compound & space group & theory & nearest neighbours (Ga–O) [Å] & nearest neighbours (Tl–O) [Å] & nearest neighbours (K–O) [Å] \\
\hline
K2TlGaO4 & I-4 & DFT (r2SCAN) & 1.86 & 2.15 & 2.62 \\